Simulation summary

Q: What does HSE06 on r2SCAN geometries give for a Ga atom (bonded to 4 O; 3.31 Å from the defect) at interstitial H (charge +1; as a hydroxyl; nearest metals In at 2.6 Å, In at 2.6 Å, In at 2.8 Å, Ga at 3.3 Å and In at 3.3 Å) in amorphous InGaZnO4 (remark: such values missed their lab check; a learned potential made the glass)?
A: The NQCC C_Q for Ga-71 is -12.6 MHz.